Computed values

compound  space group  system  functional  work function φ [eV]
Mo10Ta  C2/m, monoclinic  (100) surface plane, 5.6 Å thick film  r2SCAN  3.68